Calculated properties

According to r2SCAN+rVV10, the reaction B-O + HCl → B-Cl + H-O of one molecule with one B-O bond in BSG dielectric containing four boron atoms per 15 silicon atoms (represented by Si30B8O72) (at one 1.37 Å bond picked as typical, with the attacked B bonded to 3 O, and the leaving O to 1 B and 1 Si at an angle of 131° to the bond, with the molecule beside it, before it reacts) (remark: the glass is a bond-switching model) has a Bader charge of the attacked B of 2.43 e, a Bader charge of the leaving O of -1.61 e, a Bader charge of the molecule's Cl of -0.41 e and a Bader charge of the transferred H of 0.40 e.